Relaxed structures from a DFT study of interstitial Li at the Si core of the 30° Shockley partial in SiC (F-43m)

They can include metastable forms and reference structures, such as a clean host or a free molecule. Learned potentials proposed many of the starting structures, and made any amorphous part.

The defect in the dipole's cell (C288LiSi288, charge +3), relaxed in r2SCAN:
577
Lattice="16.4965 -15.1155 0.7512 15.6266 15.1155 -0.6638 0 0 12.3218" pbc="T T T"
C 9.61 7.225 -0.273
Si 20.334 5.359 -0.16
C 20.321 7.23 -0.171
Si 11.407 7.85 -0.193
Si 22.09 7.865 -0.23
C 11.424 9.755 -0.181
Si 13.271 2.826 -0.088
Si 18.607 2.841 -0.069
C 13.223 4.713 -0.141
C 18.572 4.719 -0.119
Si 15.002 5.34 -0.119
C 14.986 7.227 -0.134
Si 16.766 7.854 -0.129
C 16.771 9.74 -0.109
Si 13.224 10.372 -0.118
Si 18.549 10.366 -0.127
C 18.568 12.249 -0.077
C 13.261 12.269 -0.055
Si 11.668 0.301 0.043
Si 16.931 0.317 0.039
C 16.853 2.2 -0.047
Si 15.069 12.9 -0.031
C 9.975 -0.362 0.115
C 15.177 -0.317 0.055
Si 9.988 -2.25 0.228
Si 20.614 -2.189 0.184
C 24.329 -2.764 0.326
C 6.464 -5.391 0.449
Si 8.253 -4.811 0.363
Si 24.315 -4.7 0.393
C 8.274 -2.993 0.358
Si 4.707 -2.233 0.543
Si 26.159 -2.177 0.631
C 4.734 -0.337 0.653
Si 3.048 0.319 0.736
C 31.67 -0.318 0.825
C 26.283 -0.274 0.91
Si 29.925 0.327 0.875
C 3.236 2.211 0.908
Si 5.059 2.816 0.972
Si 26.526 2.919 1.133
C 5.098 4.712 1.058
C 26.545 4.777 1.164
Si 6.904 5.308 1.191
Si 8.714 7.851 1.241
C 7.367 -0.501 1.257
C 8.786 2.145 1.317
C 24.749 2.365 1.259
C 10.526 4.701 1.33
Si 22.989 5.405 1.293
C 22.984 7.262 1.294
Si 10.566 2.806 1.386
Si 21.256 2.865 1.421
C 15.903 4.714 1.43
C 21.234 4.737 1.373
Si 12.314 5.333 1.381
Si 17.674 5.347 1.421
C 12.304 7.228 1.361
C 17.657 7.227 1.408
Si 14.093 7.853 1.402
Si 19.43 7.858 1.38
C 14.105 9.746 1.423
C 19.43 9.734 1.396
Si 15.895 10.372 1.44
C 23.086 -0.28 1.519
C 14.182 2.198 1.478
C 19.512 2.213 1.479
Si 15.948 2.83 1.481
C 15.931 12.263 1.497
Si 17.722 12.896 1.489
C 12.528 -0.323 1.622
C 17.843 -0.315 1.598
Si 9.001 0.268 1.571
Si 14.279 0.313 1.589
Si 19.581 0.336 1.57
Si 24.728 0.555 1.585
C 14.397 -12.898 1.679
Si 16.189 -12.268 1.662
C 16.229 -10.38 1.725
Si 18.017 -9.758 1.739
Si 16.214 -4.717 1.74
C 16.169 -2.832 1.692
Si 12.608 -2.206 1.707
Si 17.925 -2.199 1.686
Si 23.355 -2.104 1.728
Si 12.695 -9.724 1.774
C 12.691 -7.85 1.793
C 18.027 -7.866 1.764
Si 19.811 -7.256 1.8
Si 14.465 -7.226 1.763
C 19.791 -5.357 1.779
C 14.445 -5.344 1.753
Si 21.556 -4.77 1.776
Si 10.888 -4.729 1.814
C 10.856 -2.85 1.78
C 21.558 -2.823 1.776
Si 7.359 -2.302 1.838
C 23.416 -7.887 1.922
Si 9.136 -7.237 1.894
C 9.125 -5.375 1.907
C 25.232 -5.341 1.96
Si 5.576 -4.76 2.006
C 5.589 -2.891 2.034
Si 27.04 -4.731 2.1
Si 5.796 0.273 2.11
C 27.06 -2.828 2.169
Si 28.891 -2.213 2.246
C 2.186 -0.324 2.267
Si 0.444 0.319 2.312
C 29.025 -0.317 2.391
Si 27.308 0.342 2.476
C 5.988 2.153 2.503
C 27.378 2.234 2.633
Si 25.664 5.403 2.728
Si 7.817 2.739 2.781
Si 23.887 2.971 2.832
C 7.813 4.662 2.768
C 23.878 4.811 2.818
Si 9.608 5.311 2.843
C 9.609 7.225 2.81
C 13.219 4.71 2.94
Si 20.337 5.363 2.92
C 14.986 7.228 2.946
C 20.324 7.236 2.91
Si 11.407 7.849 2.888
Si 22.093 7.876 2.853
C 11.423 9.752 2.903
C 11.484 2.185 2.969
C 16.858 2.202 3.035
C 22.166 2.234 2.959
Si 13.264 2.821 2.995
Si 18.611 2.843 3.013
C 18.574 4.721 2.963
Si 15 5.339 2.962
Si 16.768 7.856 2.951
C 16.776 9.744 2.972
Si 13.223 10.37 2.965
Si 18.559 10.371 2.954
C 13.26 12.266 3.03
C 18.598 12.261 3.002
C 15.196 -0.317 3.137
C 20.488 -0.29 3.143
Si 11.585 0.303 3.136
Si 16.942 0.319 3.124
Si 22.22 0.354 3.075
Si 15.064 12.899 3.052
C 17.058 -12.902 3.191
Si 13.537 -12.253 3.24
Si 18.859 -12.276 3.207
C 13.512 -2.837 3.247
Si 15.268 -2.201 3.222
C 9.792 -0.342 3.216
C 13.568 -10.37 3.296
C 18.904 -10.383 3.28
Si 20.702 -9.771 3.338
Si 15.351 -9.744 3.276
C 15.354 -7.857 3.299
Si 11.804 -7.225 3.347
Si 17.134 -7.235 3.302
C 11.787 -5.352 3.339
C 17.12 -5.345 3.29
Si 13.552 -4.717 3.294
Si 18.892 -4.723 3.31
Li 22.504 -3.429 3.348
C 18.84 -2.83 3.257
Si 9.944 -2.216 3.313
Si 20.565 -2.152 3.272
C 10.033 -7.858 3.407
C 20.719 -7.866 3.357
Si 22.515 -7.262 3.436
C 22.52 -5.337 3.409
C 24.329 -2.745 3.431
C 6.456 -5.37 3.532
Si 8.218 -4.729 3.451
Si 24.386 -4.74 3.484
C 8.179 -2.815 3.45
Si 4.768 -2.242 3.62
Si 26.194 -2.188 3.714
C 4.944 -0.348 3.711
Si 3.146 0.303 3.8
C 31.658 -0.321 3.914
C 26.424 -0.314 4.01
Si 29.924 0.325 3.962
Si 24.792 0.549 3.967
C 3.259 2.199 3.982
Si 5.074 2.805 4.045
C 5.104 4.707 4.131
Si 26.55 2.924 4.209
C 26.555 4.781 4.244
C 24.79 2.356 4.345
Si 6.907 5.306 4.269
Si 8.715 7.849 4.329
C 8.751 2.126 4.416
C 10.518 4.691 4.413
Si 22.991 5.405 4.375
C 12.302 7.224 4.443
C 22.985 7.262 4.377
Si 10.552 2.793 4.473
Si 21.26 2.868 4.496
C 15.904 4.714 4.511
C 21.236 4.739 4.453
Si 12.31 5.328 4.463
Si 17.673 5.347 4.501
C 17.657 7.227 4.488
Si 14.093 7.851 4.483
Si 19.429 7.857 4.461
C 14.105 9.744 4.504
C 19.427 9.732 4.481
Si 15.895 10.371 4.521
C 14.184 2.198 4.555
C 19.517 2.214 4.563
Si 15.949 2.831 4.56
C 15.933 12.263 4.575
Si 17.724 12.897 4.562
Si 16.188 -12.266 4.743
C 12.535 -0.325 4.67
C 17.851 -0.313 4.689
C 23.223 -0.249 4.653
Si 14.283 0.313 4.652
Si 19.59 0.339 4.669
C 14.397 -12.897 4.759
C 16.229 -10.377 4.806
Si 18.017 -9.753 4.821
C 18.029 -7.861 4.846
Si 14.468 -7.224 4.845
C 14.448 -5.342 4.836
Si 16.217 -4.716 4.824
C 10.857 -2.854 4.835
C 16.173 -2.83 4.778
Si 12.609 -2.208 4.775
Si 17.931 -2.197 4.782
Si 8.929 0.261 4.823
Si 12.701 -9.721 4.854
C 12.694 -7.847 4.876
Si 19.814 -7.25 4.886
C 19.803 -5.349 4.872
Si 10.889 -4.731 4.881
C 21.582 -2.805 4.871
C 23.417 -7.889 5.002
Si 9.137 -7.238 4.955
C 9.126 -5.378 4.952
Si 21.574 -4.759 4.974
Si 23.41 -2.101 4.954
C 25.233 -5.343 5.061
Si 5.573 -4.765 5.099
C 5.576 -2.899 5.147
Si 7.337 -2.294 5.1
Si 27.042 -4.739 5.192
C 27.067 -2.84 5.26
Si 28.893 -2.213 5.333
C 2.199 -0.322 5.316
Si 0.452 0.318 5.373
Si 5.72 0.29 5.364
C 29.025 -0.316 5.491
Si 27.306 0.351 5.539
C 5.955 2.177 5.601
C 7.341 -0.489 5.679
C 27.391 2.235 5.712
C 7.808 4.67 5.85
Si 25.665 5.406 5.804
Si 7.798 2.753 5.872
Si 23.894 2.937 5.883
C 23.889 4.786 5.897
Si 9.606 5.312 5.926
C 9.61 7.224 5.893
Si 22.091 7.866 5.935
C 11.5 2.186 6.047
C 22.169 2.248 6.038
C 13.223 4.713 6.021
C 18.573 4.72 6.044
Si 15.001 5.341 6.042
Si 20.335 5.36 6
C 14.986 7.227 6.027
C 20.321 7.231 5.991
Si 11.408 7.847 5.972
Si 16.766 7.855 6.032
C 11.425 9.749 5.989
Si 13.225 10.369 6.048
Si 18.549 10.366 6.035
Si 22.259 0.389 6.138
C 16.855 2.202 6.115
Si 13.27 2.827 6.073
Si 18.61 2.842 6.094
C 16.77 9.74 6.053
C 18.567 12.25 6.085
C 13.264 12.265 6.113
Si 15.072 12.899 6.134
C 15.181 -0.316 6.219
C 20.537 -0.301 6.224
Si 11.667 0.301 6.204
Si 16.936 0.319 6.207
C 17.061 -12.902 6.267
Si 13.547 -12.252 6.321
Si 18.863 -12.277 6.282
C 13.503 -2.832 6.329
C 18.868 -2.825 6.337
Si 15.263 -2.2 6.304
C 9.975 -0.362 6.276
C 13.572 -10.369 6.377
C 18.906 -10.384 6.356
Si 20.704 -9.775 6.416
Si 15.354 -9.742 6.357
C 15.357 -7.856 6.38
C 20.722 -7.871 6.437
Si 11.801 -7.221 6.427
Si 17.136 -7.232 6.384
C 11.778 -5.346 6.421
C 17.122 -5.342 6.372
Si 13.547 -4.714 6.375
Si 18.894 -4.718 6.397
Si 9.988 -2.25 6.389
Si 20.636 -2.189 6.367
C 10.026 -7.846 6.487
Si 22.517 -7.264 6.522
C 22.525 -5.344 6.5
Si 8.253 -4.811 6.525
C 8.273 -2.993 6.52
C 24.338 -2.758 6.521
C 6.464 -5.39 6.613
Si 24.319 -4.701 6.56
Si 4.706 -2.232 6.705
Si 26.173 -2.204 6.786
C 4.734 -0.337 6.816
Si 3.048 0.319 6.899
C 26.327 -0.299 7.023
C 31.677 -0.319 6.997
Si 29.933 0.326 7.04
C 3.236 2.211 7.07
Si 5.059 2.816 7.133
C 5.098 4.712 7.219
Si 26.559 2.918 7.274
C 26.55 4.772 7.32
C 7.367 -0.501 7.418
Si 24.772 0.524 7.36
C 24.783 2.315 7.421
Si 6.905 5.307 7.354
Si 8.71 7.858 7.406
C 8.785 2.144 7.478
Si 10.565 2.806 7.547
C 10.525 4.7 7.492
C 21.236 4.738 7.534
Si 12.313 5.332 7.544
Si 22.993 5.394 7.453
C 12.304 7.227 7.525
C 22.987 7.254 7.459
Si 19.429 7.858 7.541
C 14.181 2.198 7.638
C 19.518 2.21 7.639
Si 15.946 2.831 7.641
Si 21.256 2.87 7.576
C 15.903 4.714 7.591
Si 17.672 5.347 7.582
C 17.657 7.228 7.568
Si 14.093 7.852 7.564
C 14.105 9.744 7.587
C 19.43 9.735 7.557
Si 15.895 10.371 7.603
Si 9 0.268 7.731
Si 14.278 0.314 7.749
Si 19.605 0.332 7.741
C 15.932 12.262 7.662
Si 17.722 12.896 7.652
C 14.402 -12.897 7.842
Si 16.193 -12.267 7.824
C 12.526 -0.323 7.783
C 17.859 -0.313 7.76
C 23.211 -0.279 7.769
C 16.232 -10.378 7.887
Si 18.021 -9.754 7.901
Si 12.701 -9.724 7.932
C 18.033 -7.86 7.926
Si 14.467 -7.224 7.924
C 14.447 -5.343 7.914
C 19.815 -5.342 7.948
Si 16.217 -4.715 7.903
C 10.855 -2.85 7.941
C 16.178 -2.829 7.854
C 21.58 -2.812 7.94
Si 12.608 -2.206 7.868
Si 17.942 -2.199 7.855
C 12.692 -7.851 7.954
Si 19.82 -7.242 7.965
Si 10.887 -4.729 7.975
Si 21.599 -4.718 8.008
Si 7.358 -2.302 7.999
Si 23.365 -2.181 7.993
C 23.417 -7.892 8.086
Si 9.137 -7.239 8.055
C 9.125 -5.377 8.068
C 25.219 -5.334 8.13
Si 5.575 -4.759 8.168
C 5.589 -2.89 8.195
Si 27.028 -4.736 8.267
C 27.059 -2.827 8.334
Si 5.797 0.273 8.272
Si 28.884 -2.216 8.409
C 2.186 -0.324 8.432
Si 0.444 0.319 8.478
C 28.993 -0.315 8.554
Si 27.283 0.37 8.623
C 5.989 2.153 8.664
C 27.38 2.243 8.793
Si 7.817 2.739 8.942
C 7.814 4.66 8.929
Si 25.668 5.394 8.885
Si 23.871 2.93 8.986
C 23.89 4.773 8.975
Si 9.607 5.313 9.004
C 9.608 7.227 8.971
Si 22.092 7.875 9.012
C 11.483 2.184 9.13
C 22.157 2.238 9.119
C 13.219 4.709 9.101
C 18.573 4.72 9.122
Si 15 5.339 9.123
Si 20.335 5.363 9.08
C 14.987 7.227 9.108
C 20.323 7.236 9.07
Si 11.405 7.851 9.051
Si 16.768 7.856 9.113
C 16.777 9.743 9.133
C 11.418 9.755 9.067
Si 13.22 10.371 9.126
Si 18.559 10.371 9.115
Si 22.235 0.378 9.249
C 16.856 2.201 9.193
Si 13.264 2.821 9.156
Si 18.609 2.842 9.171
C 13.256 12.268 9.191
C 18.599 12.261 9.163
Si 15.06 12.898 9.213
C 15.195 -0.318 9.294
C 20.521 -0.306 9.306
Si 11.584 0.303 9.296
Si 16.942 0.318 9.28
C 17.058 -12.902 9.355
Si 18.859 -12.275 9.369
Si 13.546 -12.249 9.401
C 18.905 -10.383 9.442
Si 15.353 -9.742 9.437
C 13.513 -2.838 9.407
C 18.863 -2.827 9.418
Si 15.27 -2.202 9.381
Si 20.631 -2.196 9.439
C 9.791 -0.342 9.377
C 13.568 -10.368 9.457
Si 20.702 -9.769 9.499
C 15.355 -7.856 9.46
C 20.72 -7.867 9.518
Si 11.804 -7.228 9.506
Si 17.136 -7.232 9.462
C 11.785 -5.355 9.5
C 17.122 -5.343 9.45
Si 13.55 -4.719 9.454
Si 18.898 -4.719 9.469
Si 9.943 -2.217 9.474
C 10.032 -7.866 9.566
Si 22.514 -7.255 9.596
C 22.52 -5.337 9.566
Si 8.217 -4.73 9.611
Si 24.313 -4.704 9.637
C 8.179 -2.816 9.611
C 24.321 -2.768 9.588
C 6.456 -5.372 9.693
Si 4.768 -2.241 9.781
Si 26.154 -2.206 9.864
C 4.946 -0.348 9.872
Si 3.147 0.304 9.961
C 26.296 -0.294 10.101
C 31.641 -0.32 10.075
Si 29.903 0.33 10.123
C 3.26 2.198 10.144
Si 5.074 2.805 10.206
C 5.104 4.706 10.291
Si 26.55 2.919 10.369
C 26.546 4.772 10.406
Si 6.907 5.306 10.428
Si 24.754 0.527 10.522
C 24.772 2.318 10.514
Si 22.989 5.397 10.533
C 22.985 7.255 10.531
Si 8.71 7.859 10.484
C 8.752 2.126 10.577
Si 10.552 2.793 10.634
C 10.518 4.692 10.573
C 21.232 4.738 10.611
Si 12.31 5.328 10.624
C 12.302 7.225 10.603
C 17.656 7.226 10.649
Si 14.093 7.851 10.643
Si 19.429 7.856 10.622
C 19.428 9.732 10.641
C 14.183 2.197 10.715
C 19.509 2.209 10.718
Si 15.948 2.83 10.719
Si 21.247 2.869 10.662
C 15.903 4.714 10.671
Si 17.673 5.346 10.662
C 14.105 9.744 10.663
Si 15.895 10.371 10.68
C 15.932 12.262 10.734
Si 17.724 12.897 10.722
C 12.534 -0.326 10.83
C 17.843 -0.316 10.837
C 23.183 -0.282 10.84
Si 14.281 0.312 10.81
Si 19.583 0.33 10.819
C 14.391 -12.896 10.923
Si 16.186 -12.265 10.905
C 16.173 -2.832 10.936
Si 12.608 -2.21 10.935
Si 17.935 -2.2 10.932
C 16.228 -10.377 10.968
Si 18.017 -9.752 10.981
Si 12.698 -9.725 11.016
C 12.69 -7.852 11.037
C 18.03 -7.86 11.006
Si 14.466 -7.226 11.006
Si 19.817 -7.242 11.043
C 14.444 -5.344 10.996
C 19.812 -5.343 11.026
Si 10.888 -4.733 11.042
Si 16.214 -4.717 10.981
C 10.856 -2.856 10.995
C 21.572 -2.814 11.022
Si 8.93 0.261 10.984
Si 9.136 -7.243 11.115
C 9.126 -5.381 11.112
Si 21.595 -4.719 11.068
Si 23.354 -2.178 11.054
C 23.418 -7.893 11.159
C 25.217 -5.334 11.211
Si 5.573 -4.765 11.259
Si 27.025 -4.729 11.347
C 5.577 -2.899 11.307
Si 7.337 -2.295 11.261
C 27.052 -2.816 11.414
Si 28.877 -2.213 11.489
C 2.196 -0.322 11.474
Si 0.448 0.319 11.53
Si 5.721 0.29 11.525
C 28.976 -0.312 11.64
Si 27.255 0.372 11.748
C 7.341 -0.489 11.84
C 5.956 2.177 11.762
C 27.372 2.245 11.881
Si 7.798 2.754 12.033
C 7.808 4.67 12.011
Si 25.658 5.403 11.971
Si 23.865 2.941 12.082
C 23.879 4.789 12.051
Si 9.606 5.313 12.084
C 11.501 2.186 12.208
C 22.146 2.237 12.193
Si 22.209 0.368 12.318
C 17.06 -12.903 12.427
Si 18.862 -12.277 12.442
C 20.489 -0.304 12.371
Si 13.538 -12.251 12.486
C 13.566 -10.37 12.539
C 18.905 -10.385 12.516
Si 15.35 -9.744 12.518
C 15.354 -7.858 12.541
Si 17.133 -7.235 12.542
C 17.116 -5.346 12.529
Si 13.545 -4.716 12.535
Si 18.886 -4.722 12.54
C 13.501 -2.833 12.488
C 18.854 -2.832 12.498
Si 15.26 -2.201 12.46
Si 20.703 -9.776 12.575
C 20.72 -7.873 12.596
C 10.023 -7.848 12.648
Si 11.799 -7.223 12.588
C 11.777 -5.347 12.581
C 22.521 -5.347 12.63
Si 22.516 -7.266 12.669
